Calculated properties

Formula	Space group	Case	Method	Remark	Result
Au2CuAgIn8	I4/mmm	-	HSE	-	bulk modulus B 62 GPa
CaAuCd<sub>3</sub>	#107	-	r2SCAN+D3(BJ)-ATM	-	cell volume per atom 23.5 Å3/atom
In<sub>2</sub>ScGaN<sub>4</sub>	#160	-	GGA-PBEsol	-	cell volume per atom 11.4 Å3/atom
Heusler MnPd<sub>2</sub>In	-	(001) biaxial strain, ε = +0.75%	MACE-MPA-0 (machine-learned potential)	without LO-TO splitting	highest Γ-point phonon frequency 159 cm^-1
ZnIn<sub>2</sub>SnN<sub>4</sub>	#82	[100], [001] shear strain component = +4.5%	HSE	-	computed E<sub>gap</sub> 0.75 eV
Ca<sub>4</sub>BiS<sub>2</sub>I	#139	-	HSE	-	E<sub>form</sub> -1.64 eV/atom
TiNbMoAl	#99	-	MACE-MPA-0 (machine-learned potential)	without LO-TO splitting	highest Γ-point phonon frequency 277 cm^-1
Sc4InAl	P-6m2	+4.5% shear strain between [0001] and [1-100]	LDA (VWN)	-	mean density of states in a window of roughly ±0.2 eV centred on E<sub>F</sub> 1.427 states/eV per atom
Ba<sub>3</sub>ZnO	#221	-	HSE	without LO-TO splitting	highest Γ-point phonon frequency 147 cm^-1
alpha-TiPt	-	-	r²SCAN	-	distance from Ti to its farthest first-shell neighbor 3.001 angstrom
D022 VNi<sub>3</sub>	-	[100], [001] shear strain component = +2.25%	optB88-vdW	-	mean density of states in a window of roughly ±0.2 eV centred on E<sub>F</sub> 0.684 states/eV per atom; average v<sub>F</sub> 2.692 10⁵ m/s; E<sub>strained</sub> − E<sub>unstrained</sub> 2.043 meV per atom; shear stress 2.784 GPa
W<sub>2</sub>SiP	#99	-	r2SCAN+D3(BJ)-ATM	-	basal-plane ρλ 13.43 10⁻¹⁶ Ω m²; ρλ along the c-axis 13.33 10⁻¹⁶ Ω m²